Calculated properties

BEEF-vdW predicts that HfNb2 [Cmcm] has a DOS within ~0.4 eV of EF of 1.357 states/eV per atom.
PBEsol predicts that Ti4Cu3Ni3 [Cmme, no. 67] (superlattice period 2 + 2) has a DOS within ~0.4 eV of EF of 0.845 states/eV per atom.
EV93 predicts that AgCu [Cmmm, no. 65] has a DOS within ~0.4 eV of EF of 0.283 states/eV per atom.
LDA gives VRuNiPt [Pmmm, no. 47] a DOS within ~0.4 eV of EF of 0.995 states/eV per atom.
PBEsol predicts that Hf2RuRh [P4/mmm, no. 123] (superlattice period 1 + 1) has a DOS within ~0.4 eV of EF of 0.699 states/eV per atom, a G_VRH of 66.56 GPa, a modulus of elasticity (Hill average) of 180.2 GPa, a Voigt-Reuss-Hill Poisson ratio ν_VRH of 0.354, a vL (polycrystal) of 4.577 km s⁻¹ and a vt (polycrystal) of 2.178 km s⁻¹.
PBEsol gives Mg2PdAl [P63/mmc] a DOS within ~0.4 eV of EF of 0.317 states/eV per atom.
mBEEF gives AgBi [Pmma, no. 51] a DOS within ~0.4 eV of EF of 0.407 states/eV per atom.
rev-vdW-DF2 gives NbW2Al [P4/mmm, no. 123] a DOS within ~0.4 eV of EF of 0.754 states/eV per atom.